Simulation summary

Crystal & Theory & Offset of the lowest direct gap above the band gap, calculated with the optimally tuned hybrid [eV] \\
\hline
wurtzite-stannite copper zinc germanium sulfide & an optimally tuned hybrid (PBE-based, with a spin-orbit correction) & 0.00 \\
phenacite-type germanium nitride & an optimally tuned hybrid (PBE-based, with a spin-orbit correction) & 0.00 \\